Calculated properties

Q: What does r2SCAN give for ZnAl2SeS3 (P1, #1) (at 300 K)?
A: The lattice thermal conductivity is 12 W m⁻¹ K⁻¹, the κ_lat without phonon-isotope scattering is 12 W m⁻¹ K⁻¹, the κ_L at 100 nm grain size is 4.9 W m⁻¹ K⁻¹, the thermal diffusivity of the lattice is 7.0 mm²/s, the C_V is 1.66 MJ/(m³ K) and the heat-capacity-weighted anharmonic linewidth-to-frequency ratio in percent is 0.89.

Task: estimate the r2SCAN result for scheelite-type lanthanum arsenate (at 600 K).
Answer: lattice thermal conductivity 3.3 W m⁻¹ K⁻¹, κ_lat without phonon-isotope scattering 3.3 W m⁻¹ K⁻¹, κ_L at 100 nm grain size 2.7 W m⁻¹ K⁻¹, thermal diffusivity of the lattice 1.2 mm²/s, C_V 2.84 MJ/(m³ K) and heat-capacity-weighted anharmonic linewidth-to-frequency ratio in percent 2.8

Q: What does r2SCAN give for MnCr2Se3S (Cm, #8) (at 300 K)?
A: The lattice thermal conductivity is 4.2 W m⁻¹ K⁻¹, the κ_lat without phonon-isotope scattering is 4.2 W m⁻¹ K⁻¹, the κ_L at 100 nm grain size is 3.1 W m⁻¹ K⁻¹, the thermal diffusivity of the lattice is 2.2 mm²/s, the C_V is 1.94 MJ/(m³ K) and the heat-capacity-weighted anharmonic linewidth-to-frequency ratio in percent is 1.3.

Q: What does r2SCAN give for RhPTe (Pbca, #61) (at 300 K)?
A: The lattice thermal conductivity along the a axis is 21 W m⁻¹ K⁻¹, the κ_ph ∥ b is 22 W m⁻¹ K⁻¹ and the κ_lat (c axis) is 16 W m⁻¹ K⁻¹.